Simulation summary

## trigonal intermetallic ScRu3Sn2 (P-3m1)
BLYP results
density of states within about 0.4 eV of the Fermi level: 0.487 states/eV per atom

## Ti5Si3 (I4/mcm), neutral Ti vacancy (14-fold site), 32-atom cell
r²SCAN results
density of states within about 0.4 eV of the Fermi level: 0.937 states/eV per atom

## tetragonal iron hafnium fluoride Fe2HfF8 (110) surface (I-42m), 7.0 Å thick film
PBEsol+U results
largest spin moment on one atom: 3.775 μB

## orthorhombic sodium calcium bismuth hydride NaCa3Bi2H (Immm)
r²SCAN results
calculated smallest direct gap: 1.579 eV

## hexagonal TaMo3C2N2 (P-6m2)
optB88-vdW results
remark: doubtful: it includes the strain energy of another functional's geometry
formation energy: -0.57 eV/atom

## CaPtAs (Pmc21), (110) surface, 7.8 Å film
r²SCAN results
electron affinity: 3.30 eV

## monoclinic calcium yttrium lead oxide Ca4Y7PbO16 (C2), pair arrangement: intermediate
HSE results
shortest distance between the two Pb atoms: 5.905 Å

## hexagonal strontium palladium antimonide SrPdSb (P6_3/mmc), bismuth-for-antimony substitution, substitution level 1/8
r2SCAN+rVV10 results
density of states within about 0.4 eV of the Fermi level: 0.687 states/eV per atom

## orthorhombic iridium bismuth sulfide IrBiS (100) surface (Pca2_1), 6.1 Å thick film
GGA-PBEsol results
work function: 4.46 eV

## tetragonal aluminum phosphide AlP (001) surface (P4_2/mnm), 7.8 Å thick film
GGA-PBEsol results
electron affinity: 3.80 eV

## monoclinic BaAgSbSe3 (010) surface (P2_1/m), 8.5 Å thick film
HISS+SOC results
remark: doubtful: it includes the strain energy of another functional's geometry
surface energy: 0.32 J/m2

## orthorhombic MoVS3Se (Pmm2), neutral sulfur-site vacancy (site 2 of 3), 24 atoms per supercell
r2SCAN+D3(BJ) results
mean outward shift of the defect site's first shell of neighbours: 0.129 Å
largest shift of a host atom: 0.432 Å

## trigonal intermetallic MgHf2Ni4Al (10-10) surface (P-3m1), 10.7 Å thick film
HSE results
calculated band gap: 0.00 eV

## trigonal iridium germanide IrGe4 (P3_121), magnesium-for-iridium substitution, substitution level 1/6
r²SCAN results
density of states within about 0.4 eV of the Fermi level: 0.272 states/eV per atom

## triclinic BaBS3 (P1), neutral boron-site vacancy (site 2 of 2), 30 atoms per supercell
LDA results
net spin moment of the cell: 1 μB
largest spin moment on one atom: 0.347 μB

## orthorhombic Mg2GeSiN4 (Pmn2_1), indium-for-silicon substitution, substitution level 1/4
r²SCAN results
substitution energy: 5.34 eV

## monoclinic Ti7MoCN3 (Cm), neutral titanium-site vacancy (site 6 of 7), relative to the pure elements, supercell of 36 atoms
HSE results
remark: doubtful: it includes the strain energy of another functional's geometry
formation energy: 4.45 eV

## trigonal intermetallic AuAg (0001) surface (P-3m1), 9.5 Å thick film
r²SCAN results
density of states within about 0.2 eV of the Fermi level: 0.266 states/eV per atom

## Sc4RhCo2Zn (R-3m)
LDA results
density of states within about 0.4 eV of the Fermi level: 0.637 states/eV per atom
largest spin moment on one atom: 0.000 μB

## tetragonal neodymium titanium germanide NdTiGe (P4/nmm)
PBEsol+SOC results
calculated band gap: 0.00 eV

## orthorhombic scandium vanadium antimonide ScVSb (001) surface (Pnma), 12.6 Å thick film
r²SCAN results
density of states within about 0.2 eV of the Fermi level: 0.750 states/eV per atom

## tetragonal Ge9Si (I-4), neutral germanium on the silicon site, 40-atom cell, Si-rich growth conditions
GGA-PBEsol results
formation energy: -0.03 eV

## trigonal In5GaAs4Sb2 (P3m1), tin-for-arsenic substitution (site 1 of 4), substitution level 1/12
r²SCAN results
lattice constant a: 4.387 Å
lattice constant c: 21.65 Å
mean distance from the doped site to its 4 nearest neighbours: 2.761 Å
change in volume per atom: 1.136 %

## ScIn2GaN4 (Cm), Zr substituting for Sc, 1 in 4
SevenNet-l3i5+D3(BJ) (machine-learned potential) results
substitution energy: 0.79 eV